α-cristobalite SiO$_2$(101) with single silanols (one OH per surface Si) at 4.9 per nm², reaction O-GeCl3* + Sb(SiMe3)3 → O-GeCl2(Sb(SiMe3)2)* + SiMe3Cl (ligand swap with a co-reactant; following O-H* + GeCl4 → O-GeCl3* + HCl; the grafted Ge is bonded to one O of the surface), 1.63 nm² cell by HSE06-D3(BJ)//r²SCAN+rVV10 (remark: not checked against measurements; that state lies past the path's highest saddle) => adsorption energy before reaction (negative if bound) -1.12 eV